Computed values

Within r²SCAN+rVV10, Sr₂SiS₄ (space group P2₁/m) is found to have a formation energy of -1.84 eV/atom.
La2H2Se (space group P-3m1) was studied in r2SCAN, where its formation energy equals -1.37 eV/atom.
Cs₃HgBr₅ (space group I4/mcm) was studied in r²SCAN+rVV10, where its formation energy equals -1.58 eV/atom.
Within PBE, BaIrP (space group P2₁3) is found to have a formation energy of -0.95 eV/atom.